Calculated properties

## ordered Mg$_{0.5}$Cd$_{0.5}$SiAs$_{2}$ (#82)
r²SCAN results
mean atomic volume: 24 Å^3/atom

## Ba(IO3)2 (Pbcn)
r²SCAN+rVV10 results
formation enthalpy: -1.2 eV atom⁻¹
experimental value: Ba(IO3)2 (C2/c): formation enthalpy = -997.5 kJ/mol (298 K)

## CuAu-ordered GaAs$_{0.5}$P$_{0.5}$
HSE06 results
formation enthalpy: -0.5 eV atom⁻¹

## Sn$_{4}$Ag$_{3}$SiP$_{6}$ (#121), temperature: 900, bands: hse06, carriers: electrons, doping: 19
phonons at Γ and the response to a field (r²SCAN) results
static dielectric constant used in AMSET: 20.5
effective polar phonon energy: 16 meV

## Pb4HfTiO8 (P-4b2), wavelength: 589
HSE06 with independent particles, at 589 nm results
n at 589 nm (HSE06, for ħω < direct E$_{g}$): 2.27
Δn at 589 nm (HSE06 bands, for hν < direct E$_{g}$): 0.017

## ZrHfSi (#69)
r²SCAN results
magnetic moment per atom: 0.0 Bohr magnetons per atom

## HfB2O5 (Pmn21)
HSE06 results
theoretical minimum direct energy gap: 6.06 eV
theoretical E$_{g}$^SOC: 5.91 eV

## OF$_{7}$P (#2)
r²SCAN+rVV10 results
crystal density: 2.48 g/cm^3
E$_{coh}$ per atom: 3.29 eV atom⁻¹

## TiZnN$_{2}$ (#122)
r²SCAN results
magnetic moment per atom: 0.0 Bohr magnetons per atom

## TlNbI3Br2Cl (P1), (121) surface
r²SCAN+rVV10 results
surface energy γ: 0.2 J m-2

## GaHgCuAgS$_{4}$ (#82)
r²SCAN results
formation enthalpy: -0.4 eV atom⁻¹

## CaGa2O4 (Pna21)
HSE06 results
theoretical band-gap energy: 4.8 eV

## rhombohedral Li5SrMgBi2Sb (R3m, rhombohedral)
r²SCAN+rVV10 results
formation enthalpy: -0.7 eV atom⁻¹

## CsCa2 (P63/mmc)
r²SCAN results
remark: the magnetic order is undecided
largest local moment: 0.05 μB
μ$_{0M}$: 0.00 T
magnitude of the spin polarization at the Fermi level: 4 %

## NbZnMgLaN$_{4}$ (#82)
HSE06 results
theoretical band-gap energy: 3.0 eV

## PrCa$_{2}$As$_{2}$Br (#164)
r²SCAN+rVV10 results
bulk modulus K: 45 GPa